Simulation summary

## TiO2 (Pca21), at 6 GPa
Buckingham (force field) results
enthalpy difference with respect to the cubic fluorite structure: -154.7 meV atom⁻¹